DFT results

Task: estimate the DFT-PBEsol result for TaNi4P2 (P42/mnm).
Answer: incompressibility 243 GPa

Task: estimate the DFT-PBEsol result for MgZn3Se2TeS (Cm).
Answer: incompressibility 58 GPa

Task: estimate the PET-MAD-S 1.6 (machine-learned potential) result for CaPtGa (P-6m2).
Answer: incompressibility 70 GPa

Q: What does MACE-MPA-0 (machine-learned potential) give for Zr5Fe4Rh (P4/mmm)?
A: The incompressibility is 133 GPa.

Q: What does MACE-MPA-0 (machine-learned potential) give for Ti6AlSnC2 (Fm-3m)?
A: The incompressibility is 147 GPa.

Q: What does PET-OMat-S (machine-learned potential) give for Zr3TiCd2Au2 (P21/m)?
A: The incompressibility is 98 GPa.

Task: estimate the DFT-PBEsol result for TlGeSbBr6 (P312).
Answer: incompressibility 16 GPa

Task: estimate the HSEsol result for Y2NiZn (Fm-3m).
Answer: incompressibility 79 GPa